DFT results

cubic GaP (110) with a cubic LiF (100) overlayer, fit 2 was studied in r²SCAN+rVV10, where its work of separation equals 0.152 J/m², its shortest distance across equals 2.27 Å and its interface dipole equals -1.70 eV.
monoclinic Nb2O5 (100) with a cubic Pt (111) overlayer was studied in r²SCAN+rVV10, where its shortest distance across equals 2.09 Å and its interface dipole equals 0.300 eV.
the cubic BaS (100)/cubic KCl (100) interface, fit 2 was studied in r²SCAN+rVV10 with HSE06 band edges, where its valence offset (film less substrate) equals 2.26 eV and its conduction offset (film less substrate) equals -1.27 eV.
cubic Cu3TaS4 (100) with a cubic NaCl (100) overlayer was studied in r²SCAN+rVV10, where its shortest distance across equals 2.40 Å.